Simulation summary

Compound & Space group & System & Functional & Remark & Result \\
\hline
C$_{28}$H$_{14}$Cl$_{2}$N$_{4}$ & #2 & +2.25% biaxial strain in the (001) plane, other dimensions held & rev-vdW-DF2 & - & strain energy E$_{s}$ 0.801 meV per atom; ⟨σ$_{∥}$⟩ (tension positive) 0.497 GPa \\
α-Y2Si2O7 & P-1 & +0.5% uniaxial strain along [001] & DFT (PBEsol) & - & strain energy E$_{s}$ 0.133 meV per atom; uniaxial normal stress (compression negative) 0.728 GPa \\
Pd$_{5}$PbAs & #123 & -1.6% biaxial strain in the (001) plane & PET-MAD-S 1.6 (machine-learned potential) & - & strain energy E$_{s}$ 5.389 meV per atom; ⟨σ$_{∥}$⟩ (tension positive) -3.341 GPa \\
orthorhombic silicon(IV) selenide & - & -1.5% biaxial strain in the (001) plane & DFT-LDA & doubtful: it relaxed to a cell whose proportions differ from the given one's by over 8% & strain energy E$_{s}$ 1.842 meV per atom; ⟨σ$_{∥}$⟩ (tension positive) -0.532 GPa \\
Mg$_{6}$Si$_{2}$NF & #225 & +1.6% biaxial strain in the (111) plane & SG4 & - & strain energy E$_{s}$ 3.530 meV per atom; ⟨σ$_{∥}$⟩ (tension positive) 2.325 GPa \\
aluminum orthoarsenate & #20 & -3% biaxial strain in the (001) plane, other dimensions held & SevenNet-l3i5 (machine-learned potential) & - & strain energy E$_{s}$ 4.021 meV per atom; ⟨σ$_{∥}$⟩ (tension positive) -1.360 GPa \\
CuInSn & #216 & -1% uniaxial strain along [100] & PET-MAD-S 1.6 (machine-learned potential) & - & strain energy E$_{s}$ 0.456 meV per atom; uniaxial normal stress (compression negative) -0.642 GPa \\
HgZn$_{3}$S$_{3}$Te & #160 & +1.6% biaxial strain in the (0001) plane, other dimensions held & N12 & - & strain energy E$_{s}$ 3.887 meV per atom; ⟨σ$_{∥}$⟩ (tension positive) 1.987 GPa \\
Cu$_{2}$GeSTe$_{2}$ & #44 & +2.25% shear strain between [100] and [010] & PET-OMat-S (machine-learned potential) & - & strain energy E$_{s}$ 0.682 meV per atom; shear stress 0.370 GPa \\
rock-salt PbTe & Fm-3m & +1.2% shear strain between [110] and [001] & DFT-LDA & - & strain energy E$_{s}$ 0.231 meV per atom; shear stress 0.192 GPa \\
zirconium orthogermanate & #88 & -1.5% biaxial strain in the (001) plane & r2SCAN meta-GGA & - & strain energy E$_{s}$ 7.559 meV per atom; ⟨σ$_{∥}$⟩ (tension positive) -7.447 GPa \\
Ag$_{9}$Cu$_{3}$Sn$_{4}$ & #6 & -4.5% biaxial strain in the (010) plane & SevenNet-0 (machine-learned potential) & - & strain energy E$_{s}$ 18.09 meV per atom; ⟨σ$_{∥}$⟩ (tension positive) -4.185 GPa \\
In4Ga3AlAs8 & P-4m2 & +1.5% uniaxial strain along [110] & MACE-MPA-0 (machine-learned potential) & - & strain energy E$_{s}$ 0.735 meV per atom; uniaxial normal stress (compression negative) 0.605 GPa \\
BaLa$_{2}$O$_{4}$ & #63 & -0.75% uniaxial strain along [100] & r2SCAN meta-GGA & - & strain energy E$_{s}$ 0.599 meV per atom; uniaxial normal stress (compression negative) -1.226 GPa \\
MgBeMn$_{2}$Te$_{4}$ & #8 & +3% uniaxial strain along [010] & SevenNet-l3i5 (machine-learned potential) & doubtful & strain energy E$_{s}$ 3.015 meV per atom; uniaxial normal stress (compression negative) 1.058 GPa \\
PbSn$_{2}$S$_{3}$ & #164 & -1.5% uniaxial strain along [1-100] & r2SCAN meta-GGA & - & strain energy E$_{s}$ 1.173 meV per atom; uniaxial normal stress (compression negative) -0.958 GPa \\
V$_{4}$CdO$_{10}$ & #38 & -0.75% uniaxial strain along [001] & SevenNet-0 (machine-learned potential) & - & strain energy E$_{s}$ 0.110 meV per atom; uniaxial normal stress (compression negative) -0.304 GPa \\
Ba3SrNi4O8 & Imm2 & -0.5% uniaxial strain along [001] & rigid-ion Morse (force field) & doubtful: it relaxed to a cell whose proportions differ from the given one's by over 8% & strain energy E$_{s}$ 0.094 meV per atom; uniaxial normal stress (compression negative) -0.357 GPa \\
Cd3Hg2ZnTe6 & P3m1 & +2.4% biaxial strain in the (0001) plane & r2SCAN meta-GGA & - & strain energy E$_{s}$ 8.575 meV per atom; ⟨σ$_{∥}$⟩ (tension positive) 1.692 GPa \\
MgZn$_{7}$O$_{8}$ & #8 & +0.8% biaxial strain in the (100) plane & rigid-ion Morse (force field) & - & strain energy E$_{s}$ 0.868 meV per atom; ⟨σ$_{∥}$⟩ (tension positive) 1.479 GPa \\
NbV$_{2}$P & #63 & -2% biaxial strain in the (001) plane & r2SCAN meta-GGA & doubtful & strain energy E$_{s}$ 14.16 meV per atom \\
In$_{2}$AsP & #123 & +0.75% shear strain between [001] and [110] & rVV10 & doubtful: the k-mesh, or the interpolation on it, may be too coarse & strain energy E$_{s}$ 0.081 meV per atom; shear stress 0.162 GPa \\
211 MAX phase Ti$_{2}$AlC & - & +3% biaxial strain in the (10-10) plane & SevenNet-l3i5 (machine-learned potential) & - & strain energy E$_{s}$ 18.95 meV per atom; ⟨σ$_{∥}$⟩ (tension positive) 6.919 GPa \\
stannite copper cadmium germanium selenide & #121 & -2% biaxial strain in the (001) plane & r2SCAN meta-GGA & - & strain energy E$_{s}$ 4.473 meV per atom; ⟨σ$_{∥}$⟩ (tension positive) -1.522 GPa \\
C$_{3}$H$_{6}$N$_{8}$ & #2 & +2% biaxial strain in the (001) plane & r²SCAN+D4 & - & strain energy E$_{s}$ 0.821 meV per atom; ⟨σ$_{∥}$⟩ (tension positive) 0.738 GPa \\
galena (PbS) & Fm-3m & +0.5% biaxial strain in the (110) plane & DFT (PBEsol) & - & strain energy E$_{s}$ 0.444 meV per atom; ⟨σ$_{∥}$⟩ (tension positive) 0.569 GPa \\
NiPdIn2 & Pmm2 & +1% biaxial strain in the (001) plane, other dimensions held & MACE-MPA-0 (machine-learned potential) & - & strain energy E$_{s}$ 2.530 meV per atom; ⟨σ$_{∥}$⟩ (tension positive) 2.334 GPa \\
rock-salt BaO & Fm-3m & +3% shear strain between [001] and [110] & MACE-MPA-0+D3(BJ) (machine-learned potential) & - & strain energy E$_{s}$ 1.892 meV per atom; shear stress 0.949 GPa \\
6H-carborundum & - & +1.8% shear strain between [11-20] and [1-100] & PET-OMAD-S (machine-learned potential) & - & strain energy E$_{s}$ 1.830 meV per atom; shear stress 3.170 GPa \\
Ga6AlN2As5 & Cm & -2.4% uniaxial strain along [010] & DFT (PBEsol) & - & strain energy E$_{s}$ 4.286 meV per atom; uniaxial normal stress (compression negative) -3.068 GPa \\
SnGe3Si6 & Imm2 & +2.25% shear strain between [001] and [010] & r2SCAN meta-GGA & - & strain energy E$_{s}$ 2.386 meV per atom; shear stress 1.534 GPa \\
wolframite-type MgWO4 & P2/c & -0.5% uniaxial strain along [010] & DFT (PBEsol) & - & strain energy E$_{s}$ 0.201 meV per atom; uniaxial normal stress (compression negative) -0.827 GPa \\